First-principles data

Q: What does r2SCAN give for WPt₅ (P6̄2m) (+1% uniaxial deformation along [11̄00]) (remark: without LO-TO splitting)?
A: The highest-frequency Γ mode without LO–TO splitting is 184 1/cm.